Simulation summary

At the SG4 level, a neutral V<sub>Al</sub> center (4-fold site) in Sr<sub>2</sub>AuZn<sub>4</sub>Al<sub>3</sub> (P-4m2) (40-atom cell) shows a near-Fermi-level density of states (DOS, window half-width ≈ 0.4 eV) of 0.458 states/eV per atom.
According to vdW-DF-cx, As substituting for Mo (site 1 of 2) in MoN (P63/mmc) (1 in 16) has a near-Fermi-level density of states (DOS, window half-width ≈ 0.4 eV) of 0.394 states/eV per atom.
At the LDA level, the Au<sub>5</sub>Cu<sub>4</sub>Ga<sub>2</sub> (100) surface (C2/m) (8.6 Å film) (remark: doubtful: it includes the strain energy of another functional's geometry) shows a surface formation energy of 1.77 J m⁻².
According to HSEsol, a slab cut parallel to the (110) plane of Mg<sub>3</sub>RhCu<sub>2</sub> (about 9 Å thick, with Ag for the outermost Mg) has a work function of 4.61 eV.
According to r2SCAN+rVV10, Bi substituting for Sn in CoB2SnO6 (R-3) (1 in 4) has a calculated largest eigenvalue gap in the neighborhood of the Fermi level of 1.134 eV and a calculated ε(lowest unoccupied) − ε(highest occupied) of 0.000 eV.
According to PBEsol+DMFT, TaNb<sub>2</sub>Ge<sub>2</sub> (P4/mbm) has a highest long-lived on-site d-electron moment in the paramagnetic (PM) phase of 0.088 μ_B, a max. d-shell μ<sub>inst</sub> of 1.717 μ_B and a m*/m<sub>band</sub> of 1.054.
According to HSE, the FePt<sub>5</sub>Zn<sub>4</sub> (110) surface (P4/mmm) (7.9 Å film) has a near-Fermi-level density of states (DOS, window half-width ≈ 0.2 eV) of 0.220 states/eV per atom, a spin polarisation in the vicinity of the Fermi level of -4.46 % and a max. atomic spin moment m<sub>s</sub> of 3.542 μ_B.
According to r2SCAN+rVV10, a Pb<sub>In</sub> center in HfAu<sub>2</sub>In (Fm-3m) (1 in 8) (remark: doubtful: it includes the strain energy of another functional's geometry) has a ΔE<sub>sub</sub> of 1.39 eV.
According to GGA-PBEsol, the BaMn<sub>2</sub>Bi<sub>2</sub> (100) surface (I4/mmm) (9.1 Å film) (remark: not the ground state) has a magnetic moment of 1.55 μ_B/atom.
At the PET-OMat-S (machine-learned potential) level, Ta substituting for Mg (4-fold site) in Mg2SiO4 (Cmc21) (1 in 12) shows a ΔE<sub>sub</sub> of 4.76 eV.
At the HSE level, BaPdSiGe2 (I4mm, no. 107) shows a near-Fermi-level density of states (DOS, window half-width ≈ 0.4 eV) of 0.297 states/eV per atom.
At the HSE level, BaCaCuAl (R3m) shows a near-Fermi-level density of states (DOS, window half-width ≈ 0.4 eV) of 0.744 states/eV per atom.
According to r²SCAN, a Sc<sub>Ti</sub> center in Zr<sub>2</sub>TiGa<sub>2</sub> (C2/m) (1 in 7) has a near-Fermi-level density of states (DOS, window half-width ≈ 0.4 eV) of 0.834 states/eV per atom.
At the r²SCAN level, the RuFeIr<sub>4</sub> (110) surface (Pmmm) (4.4 Å film) shows a near-Fermi-level density of states (DOS, window half-width ≈ 0.2 eV) of 1.198 states/eV per atom, a spin polarisation in the vicinity of the Fermi level of -0.41 % and a max. atomic spin moment m<sub>s</sub> of 3.185 μ_B.
According to GGA-PBEsol, the (100) surface of CaFePN (P4/nmm) (7.3 Å film) has a near-Fermi-level density of states (DOS, window half-width ≈ 0.2 eV) of 0.583 states/eV per atom, a spin polarisation in the vicinity of the Fermi level of -36.36 % and a max. atomic spin moment m<sub>s</sub> of 1.038 μ_B.
According to HSE, Ni substituting for Ru (next to 4 Al, 1 Pt, 5 Ru and 4 Ti) in TiRu2Pt2Al3 (P4mm) (1 in 8) has a near-Fermi-level density of states (DOS, window half-width ≈ 0.4 eV) of 0.213 states/eV per atom.
At the LDA level, the MgPd<sub>2</sub> (001) surface (Pnma) (12.2 Å film) (remark: doubtful: it includes the strain energy of another functional's geometry) shows a surface formation energy of 1.81 J m⁻².
At the r²SCAN level, a Nb<sub>Sn</sub> center in MgSc<sub>6</sub>SnN<sub>8</sub> (P-42m) (1 in 4) (remark: doubtful) shows a total magnetization of the cell of 0.405 μ_B and a max. atomic spin moment m<sub>s</sub> of 0.033 μ_B.
At the HSE level, the ZrPdAg (100) surface (I4mm) (8.7 Å film) shows a near-Fermi-level density of states (DOS, window half-width ≈ 0.2 eV) of 0.624 states/eV per atom.
According to HSE, the Sc<sub>3</sub>Ni<sub>2</sub>Ga (101) surface (P4/mmm) (12.0 Å film) (remark: doubtful: it includes the strain energy of another functional's geometry) has a surface formation energy of 1.62 J m⁻².
At the GGA-PBEsol level, a Ge<sub>Al</sub> center (site 4 of 4) in InAl<sub>2</sub>P<sub>3</sub> (P3m1) (1 in 16) shows a ΔE<sub>sub</sub> of 1.64 eV.
At the vdW-DF level, La<sub>2</sub>TiN<sub>2</sub>Te<sub>2</sub> (I4/mmm) shows a near-Fermi-level density of states (DOS, window half-width ≈ 0.4 eV) of 0.124 states/eV per atom.
According to HSE, YPO<sub>4</sub> (P6<sub>2</sub>22) has a lattice constant a of 5.716 Å, a unit-cell edge length c of 12.92 Å, a density ρ of 2.506 g/cm^3, a mean NN distance of 1.625 Å and a mean separation ⟨d⟩ between phosphorus and its 4 closest neighbors of 1.528 Å. Measurements on YPO4 (xenotime (zircon type), I41/amd) find a density of 4.307 g/cm³ (299 K, X-ray density, X-ray diffraction).
At the HSE level, the NbIrCuAl (110) surface (F-43m) (6.5 Å film) (remark: doubtful) shows a work function of 4.53 eV.